Simulation summary

Compound, System, Theory, Remark, NQCC C_Q for ¹⁷O [MHz], Asymmetry parameter η of the electric field gradient tensor
amorphous InGaZnO4 (cooled at 3 K/ps), "O atom (bonded to 3 In and 1 Ga; 3.05 Å from the defect) at an O vacancy (charge 0; the missing O was bonded to 1 In, 1 Ga and 2 Zn; nearest metals Zn at 1.7 Å, Ga at 1.8 Å, Zn at 2.3 Å, In at 2.4 Å and Zn at 2.9 Å)", DFT (r2SCAN), such values missed their lab check; a learned potential made the glass, -1.88, 0.48